{"formula": "MgCd3Zn2Te4S2", "sg": "Cm", "xc": "DFT-HSE06", "energy relative to the composition-weighted average of MgCd3Zn2S6 and MgCd3Zn2Te6 in their Cm forms [meV atom⁻¹]": 33.67}